Computed values

Compound & Space group & System & Functional & Surface energy γ [J/m²] \\
\hline
HfMoSi & Pnma & (010) surface, 3.5 Å film & PET-OMat-S (machine-learned potential) & 2.39 \\